## BLiO3Zn (Cc)
HSE06 results
average volume per atom: 9.9 Å3/atom

## (123) Ni4Sc5Si6 surface (Immm), ISPIN = 1
PBEsol results
surface energy: 1.85 J/m^2